Computed values

## the reaction Mo(NH2)F4* → Mo(NH)F4* + H* on Mo/N-terminated β-Mo2N(001)
rev-vdW-DF2 results
N-H bond length in the transition state (breaking bond): 1.37 Å
TS imaginary mode frequency with a frozen slab (absolute value): 1267 cm-1
net Bader charge of the adsorbate at the transition state: -1.44 e
ZPE difference between transition state and initial state: -0.20 eV

## the reaction TiCp(NH)* → TiCpN* + H* on N/Ti-terminated TiN(100)
rev-vdW-DF2 results
remark: the barrier may be too low, as DFT didn't follow the whole path
N-H bond length in the transition state (breaking bond): 1.43 Å
TS imaginary mode frequency with a frozen slab (absolute value): 1228 cm-1
net Bader charge of the adsorbate at the transition state: -0.40 e
ZPE difference between transition state and initial state: -0.11 eV

## the reaction CHNH* → HCN* + H* on Ru(10-11)
rev-vdW-DF2 results
N-H bond length in the transition state (breaking bond): 1.49 Å
TS imaginary mode frequency with a frozen slab (absolute value): 1162 cm-1
net Bader charge of the adsorbate at the transition state: -0.69 e
ZPE difference between transition state and initial state: -0.20 eV

## reaction Ta((CH3)3CNH)(NH2)* → Ta((CH3)3CN)(NH2)* + H* on N-terminated ε-TaN(10-11)
rev-vdW-DF2 results
remark: the barrier may be too low, as DFT didn't follow the whole path
N-H bond length in the transition state (breaking bond): 1.39 Å
TS imaginary mode frequency with a frozen slab (absolute value): 1287 cm-1
net Bader charge of the adsorbate at the transition state: -0.46 e
ZPE difference between transition state and initial state: -0.17 eV